Calculated properties

Crystal	Symmetry	Case	lab value	Method	Remark	Result
Nb3CN2	#155	Sb dopant on a Nb site (site 1 of 2), 1 in every 24 substituted	-	r2SCAN	-	substitution energy E_sub 6.55 eV
C38-type manganese aluminum germanide	-	Sb dopant on an Al site, 1 in every 8 substituted	-	r2SCAN+rVV10	-	electronic density of states near the Fermi level (within about 0.4 eV) 0.417 states/eV per atom; spin polarization near the Fermi level 14.70 %; total spin magnetic moment of the cell 21.63 Bohr magnetons; largest local magnetic moment (spin contribution) 2.999 Bohr magnetons
Zr6TiC7	C2/m	Hf substituting for Zr (site 1 of 3), 1 in 18	-	HSE06	-	electronic density of states near the Fermi level (within about 0.4 eV) 0.112 states/eV per atom
Ti5Te4	I4/m	(101) surface, 3.4 Å film	-	PBEsol	-	electronic density of states near the Fermi level (within about 0.2 eV) 0.973 states/eV per atom
lanthanum stannate pyrochlore	-	Te dopant on a Sn site, 1 in every 8 substituted	undoped La2Sn2O7 (cubic, Fd-3m): optical gap 3.93 eV (hydrothermal powder, 13 nm crystallites, from absorption edge, UV-vis diffuse reflectance)	HSE06	-	computed largest eigenvalue gap in the neighborhood of the Fermi level 2.740 eV; computed energy separation between the highest filled and lowest empty states 2.740 eV
CaMgAu2	R-3m	(10-10) surface, 9.4 Å film	-	r2SCAN	-	electronic density of states near the Fermi level (within about 0.2 eV) 0.387 states/eV per atom
Zr5Te6	P-3m1	K substituting for Zr (site 1 of 4), 1 in 15	-	HSE06	-	electronic density of states near the Fermi level (within about 0.4 eV) 0.489 states/eV per atom
AuSr6Ba2(111) surface	#225	21.1 Å thick	-	WC	doubtful	electronic density of states near the Fermi level (within about 0.2 eV) 1.319 states/eV per atom
Mn2AsSb	P-6m2	(11-20) surface, 5.6 Å film	-	HISS	-	vacuum work function 4.50 eV
Ru2TaHf	#225	-	-	r2SCAN	-	unit-cell edge length a 6.378 Å; density 14.37 g cm⁻³; mean NN distance 2.762 Å; mean nearest-neighbour (NN) distance of ruthenium for a coordination number of 8 2.762 Å
PtTe	R-3m	Re substituting for Pt, 1 in 14	-	rVV10	-	substitution energy E_sub 2.19 eV
Al2S3	Cm	-	-	PET-MAD-S 1.6 (machine-learned potential)	-	V/N 21.8 Å³/atom
Nb3Al4C6	#166	neutral antisite Al on the Nb sublattice (site 1 of 2), supercell size: 52 atoms, reference: pure elements	-	PBEsol	-	defect formation energy 2.33 eV
HfPd3	Pm-3m	-	-	r2SCAN+SOC	doubtful	electronic density of states near the Fermi level (within about 0.4 eV) 0.514 states/eV per atom
SnAuLaCa	#216	neutral antisite Ca on the Sn sublattice, supercell size: 32 atoms, reference: pure elements	-	r2SCAN	doubtful	defect formation energy 1.66 eV
Co2Nb(10-10) surface	#194	12.2 Å thick	-	HSE06	-	net magnetic moment μ 1.36 μ_B/atom
TiZr2Te6	#12	isolated sheet, 1-layer	-	rVV10	-	computed band-gap energy 0.00 eV
Ni2TmP2	#139	-	-	r2SCAN	-	net magnetic moment μ 0.31 μ_B/atom
Al4PtCo2	#12	-	-	PET-OMat-S (machine-learned potential)	-	V/N 13.8 Å³/atom
2H-YCuO2	P63/mmc	Na substituting for Cu, 1 in 8	undoped YCuO2 (phase not stated): optical gap 3.5 eV	HSE06	-	computed largest eigenvalue gap in the neighborhood of the Fermi level 3.869 eV; computed energy separation between the highest filled and lowest empty states 3.869 eV
wurtzite InAs	P63mc	Na substituting for In, 1 in 18	-	AM05	doubtful: the moment doesn't fit the electron count, so bands are partly filled on this k-mesh	total spin magnetic moment of the cell 0.721 Bohr magnetons; largest local magnetic moment (spin contribution) 0.077 Bohr magnetons
In5FeHf	#47	-	-	HSE06	-	electronic density of states near the Fermi level (within about 0.4 eV) 0.378 states/eV per atom; largest local magnetic moment (spin contribution) 2.855 Bohr magnetons
ordered Cs0.75Rb0.25Se3	#1	-	-	HSE06	-	mean nearest-neighbour (NN) distance of rubidium for a coordination number of 11 3.837 Å
PtPdZrSi2	#119	-	-	GAM	-	electronic density of states near the Fermi level (within about 0.4 eV) 0.504 states/eV per atom